According to r2SCAN, an O atom (bonded to 3 Ga and 1 Zn; to 3 Ga without the defect; 3.77 Å from the defect) at an O vacancy (charge +2; the missing O was bonded to 1 In, 2 Ga and 1 Zn; nearest metals Ga at 2.1 Å, In at 2.2 Å, Ga at 2.3 Å, Zn at 2.4 Å and Ga at 3.6 Å) in a-InGaZnO4 (cooling rate 270 K/ps) (remark: such values missed their lab check; a learned potential made the glass) has a quadrupole coupling C_Q of ¹⁷O of -4.20 MHz and a field-gradient asymmetry η of 0.88. According to one-shot HSE06 on r2SCAN+rVV10 orbitals and geometries, a free-standing (001) slab of tetragonal (P42/nmc) ZrO2 with 8 cation layers (indexed to lattice parameters 3.6, 3.6 and 5.2 Å, clean slab with relaxed in-plane lattice vectors, areas of the bulk-truncated slab) (remark: not checked against measurements; the film left that phase as it relaxed, and what it became depends on the search; the k-mesh can miss a band edge) has an ionisation energy (mean of both faces) of 9.03 eV, an electron affinity (mean of both faces) of 3.40 eV and a theoretical band gap (counting any surface states) of 5.63 eV. At the transition-state theory on r2SCAN+rVV10 level, the reaction N-H* + HfCp2Me2 → N-Hf(C5H5)2Me* + CH4 (HfCp2Me2 = bis(cyclopentadienyl)dimethylhafnium) at a full inhibitor layer of acetylacetone (enol) (bound by Hacac + NH2* → C5H7O2* + NH3; 3.4 per nm²), less one molecule per cell, on amorphous Si3N4 with 4.3 NH2 and 4.3 NH per nm² (1.16 nm² cell, gas at 10 Pa) (remark: not checked against measurements; its edge-sharing tetrahedra may be unusually reactive; one patch of a glass that a learned potential made; the slab has a lower form; with estimated vibrations) shows a Arrhenius activation energy of the reaction from the adsorbed state (250 °C) of 2.65 eV, a log10 of the prefactor of the reaction from the adsorbed state in s⁻¹ (250 °C) of 10.9, a log10 of the rate constant of the reaction from the adsorbed state in s⁻¹ (250 °C) of -14.7, a log10 of the reverse rate constant in s⁻¹ (250 °C) of -3.2 and a log10 of the reaction probability per collision (250 °C) of -25.7. At the r2SCAN level, H interstitial near the amorphous HfO2/amorphous SiO2 interface (on the a-SiO2 side, 0.8 Å from interface 1, bonds: 1 O at charge +1, 1 Hf at charge -1, Fermi level at the valence band maximum of a-HfO2, chemical potential from H2 molecules) (remark: one site in one model; not checked against measurements) shows a formation energy (charge +1) of -2.18 eV. According to r2SCAN-D4//ωB97X-D3(BJ), the gas-phase dissociative ionization e⁻ + Ta(CH2Ph)Cl4 → TaCl4 + CH2Ph⁺ + 2 e⁻ (remark: not checked against measurements) has a thermochemical threshold energy at 0 K of 9.24 eV. According to r2SCAN molecular dynamics, the recoil ejection of SiH2 from the surface of Si(100)(2×1) with H–Si–Si–H dimers after taking up 1.7 × 10¹⁴ HCl/cm² (6.457 eV center-of-mass recoil of SiH2 along the outward normal, with its Si atom 1.82 Å below the highest atom and 2 Si-Si bonds to the substrate, cell area 1.18 nm², T = 0 K, one trajectory) has a kinetic energy of the SiH2 along the normal (at 8.46 fs) of 5.52 eV, a kinetic energy of the SiH2 along the normal (at 18.2 fs) of 3.71 eV, a kinetic energy of the SiH2 along the normal (at 29.19 fs) of 2.10 eV, a kinetic energy of the SiH2 along the normal (at 47.46 fs) of 0.61 eV, a kinetic energy of the SiH2 along the normal (at 83.46 fs) of 0.16 eV and a kinetic energy of the SiH2 along the normal (at 141.5 fs) of 0.11 eV. According to binary-encounter-Bethe (BEB) theory on Hartree-Fock orbitals with an ωB97M-V threshold, gaseous ZnH(OEt) (name: ethoxohydridozinc) (remark: not checked against measurements) has a total electron-impact ionization cross section at 10 eV of 0.0509 Å², a total electron-impact ionization cross section at 12 eV of 0.321 Å², a total electron-impact ionization cross section at 15 eV of 1.17 Å², a total electron-impact ionization cross section at 20 eV of 3.16 Å², a total electron-impact ionization cross section at 30 eV of 6.24 Å² and a total electron-impact ionization cross section at 50 eV of 9.06 Å². At the LDA level, HfO2 in the tetragonal P42/nmc structure with Sc replacing 18.8% of the cations, charge-balanced by vacancies on 4.69% of the O sites (no applied stress, one SQS realization with cell contents Hf26Sc6O61) (remark: the same calculation in r2SCAN+rVV10 missed its lab check; the polar phase is strongly distorted; a more distorted form of the stress-free polar phase is lower; the tetragonal cell is distorted, and is tetragonal only on average; nearer to cubic than to tetragonal) shows an energy relative to the polar Pca21 phase of -44.2 meV per formula unit. According to scalar-relativistic PBE0, an isolated pair of neutral Te and Ba atoms (lowest electronic state found, relative to the separate atoms) (remark: not checked against measurements) has an interaction energy (0.8 Å apart) of 797.8 eV, an interaction energy (0.9 Å apart) of 513.6 eV, an interaction energy (1 Å apart) of 336.5 eV, an interaction energy (1.1 Å apart) of 227.3 eV, an interaction energy (1.2 Å apart) of 157.6 eV and an interaction energy (1.3 Å apart) of 111.0 eV. At the DLPNO-CCSD(T)/CBS//B3LYP-D4 plus ωB97M-V/SMD solvation with no outer waters level, the aqueous complexation reaction Au(H2O)2⁺ + C6H4N3⁻ = Au(C6H4N3)(H2O)⁰ + H2O (ligand, in any protonation state: benzotriazole) (remark: the same calculation in ωB97M-V/SMD missed its lab check; the method's mean absolute error on like measurements is 9.5 log units) shows a log10 of the binding constant at 25 °C of 20.1. According to transition-state theory on r2SCAN+rVV10, the reaction [C2H5O]* + MoO2Cl2 → Cl* + [C2H5O]MoO2Cl at a full inhibitor layer of ethanol (bound by EtOH → C2H5O* + ½ H2; 6.7 per nm²), less one molecule per cell, on TiN(100) (clean surface) (1.78 nm² slab cell, gas phase at 10 Pa) (remark: not checked against measurements; its electronic state is in doubt; no saddle was found; the adsorbed product is only the whole precursor, with a bridging ligand; the products lie above the transition state; with estimated vibrations) has a log10 of the net rate per site in s⁻¹, ignoring competing reactions (250 °C) of -19.9, a log10 of the net rate per site in s⁻¹, ignoring competing reactions (400 °C) of -10.9 and a log10 of the net rate per site in s⁻¹, ignoring competing reactions (550 °C) of -5.2. According to LAK, cubic Bi4Pt3La3 (#220) (r2SCAN-optimized geometry) (remark: without dispersion, so weakly bound layers or chains may lie too far apart) has a product ρλ of resistivity and mean free path (constant mean free path) of 40.3 ×10⁻¹⁶ Ω m². At the PBEsol on r2SCAN+rVV10 geometries level, a shorted capacitor of polar (Pca21) Hf0.5Zr0.5O2 (001) between Mo(110) electrodes (8 cation planes thick, ordered alloy, bcc Mo strained to fit the film, abrupt single-domain model, polarization counted from cubic fluorite, with Al in place of all the outermost cations and 1/2 O removed for each outermost cation at its top interface, polarized toward the top interface) (remark: not checked against measurements) shows an out-of-plane electric field in the film (negative if it opposes the polarization) of -3.1 MV/cm. At the r2SCAN+rVV10//rev-vdW-DF2 level, the reaction B2* → 2 B* on Mo(321) (remark: the same calculation in rev-vdW-DF2 missed its lab check) shows an activation barrier from the adsorbed reactant of 1.16 eV. According to r2SCAN, an In atom (bonded to 6 O at 2.10 to 2.38 Å) in In2O3 (amorphous) (quenched sample no. 4, free of defects) (remark: such values missed their lab check, which had only other elements; a learned potential made the glass; the sign means little, as η is near 1) has a quadrupole coupling C_Q of ¹¹⁵In of -146 MHz and a field-gradient asymmetry η of 0.99. According to scalar-relativistic MP2, the K–Se pair (neutral atoms, isolated) (head-on approach along the lowest potential curve found, at the stated c.m. energy) (remark: not checked against measurements) has a distance of closest approach (at 1000 eV) of 0.532 Å. At the r2SCAN+rVV10//rev-vdW-DF2 level, the reaction Al(CH3CH(CH2)CH3)2(N(CH3)2)* → Al(CH3CH(CH2)CH3)2* + N(CH3)2* on Al-terminated Al3Ti(110) (remark: the same calculation in rev-vdW-DF2 missed its lab check) shows an activation barrier from the adsorbed reactant of 0.88 eV and an energy of the transition state relative to the gas-phase reactant of -1.08 eV. At the r2SCAN ΔSCF on r2SCAN+rVV10 geometries level, an O atom (bonded to O and Si of the surface) of adsorbed atomic O on amorphous SiO2 bearing 4.1 silicon-bound CH3 groups per square nanometer (θ = 0.69 nm⁻²) (remark: its lab check passed, but had no case like this; one small patch, and a learned potential made the glass; at best metastable, as a reacted form is lower; a bond of the surface opens; less sure, as electrons probably drifted into a level that the hole pulls down) shows a core-level O 1s binding energy (from the vacuum level of the adsorbate-free surface, calibrated to one measured line) of 538.16 eV, a core-level O 1s binding-energy shift (relative to the substrate's own line) of 0.82 eV and a final-state (screening) part of the O 1s shift (relative to the substrate's own line) of -0.36 eV. According to HISS, H interstitial in amorphous In-Ga-Zn-O (In:Ga:Zn = 5:1:3) (realization no. 3 of the 168-atom cell) (remark: a learned potential made the glass; not checked against measurements) has a transition level below conduction band (+1/-1, between each charge's most stable site, counting only the hydride at -1) of -0.97 eV and a transition level below conduction band (+1/-1, between each charge's most stable site) of -0.84 eV. According to a collision-limit estimate on ωB97M-V//PBE0-D3(BJ), the gas-phase reaction GeI2 → GeI + I (remark: not checked against measurements; spin-orbit coupling is treated only roughly) has a log10 of an upper bound on the high-pressure rate constant in s⁻¹ (200 °C) of -10.9, a log10 of an upper bound on the high-pressure rate constant in s⁻¹ (300 °C) of -6.3 and a log10 of an upper bound on the high-pressure rate constant in s⁻¹ (400 °C) of -3.0. At the r2SCAN level, a F dopant on an O site (FO) in baddeleyite-type HfO2 (O site with CN = 3, net defect charge -1 e) shows a displacement of F from the lattice site of 0.20 Å. At the HSE06 ΔSCF on r2SCAN geometries level, an O atom (neighbours In at 2.06 Å (which has 6 O), In at 2.15 Å (5 O), In at 2.19 Å (5 O)) in In-Ga-Zn oxide (amorphous, 3:1:1 metal atomic ratio) (quenched sample no. 2, free of defects) (remark: not checked against measurements; a learned potential made the glass) shows a core-level O 1s binding-energy shift (relative to its element's mean in the defect-free film) of -0.56 eV. At the rev-vdW-DF2//r2SCAN+rVV10 level, the reaction [C6H13S]* + MoO2Cl2 → Cl* + [C6H13S]MoO2Cl at a full inhibitor layer of hexanethiol (bound by HexSH + OH* → C6H13S* + H2O; 4.5 per nm²) on a-Al2O3 with an OH site density of 7.2 sites/nm² (surface cell area 1.11 nm²) (remark: not checked against measurements; one patch of a glass that a learned potential made; the slab has a lower form) shows a reaction energy (from the separated reactants to the adsorbed products) of -0.23 eV. According to HSE06, O vacancy with added N near the amorphous SiO2/amorphous InGaZnO4 interface (3.3 Å into the a-InGaZnO4 from interface 1) (remark: one site in one model; a metastable level; the glass itself may hold the carrier; includes a wider rearrangement of the stack; its depth differs with its charge; this method missed its lab check) has a transition level above valence band of amorphous InGaZnO4 (+1/0) of 2.53 eV.